With PBEsol, we obtain for Pb4Sn4S2Te3Se3 (P2/m) (remark: doubtful: the cell and its end members may not have kept one structure) an energy of mixing ΔE_mix (reference states: Pb2Sn2SSe3 and Pb2Sn2STe3, both in space group R-3m) of 21.51 meV atom⁻¹.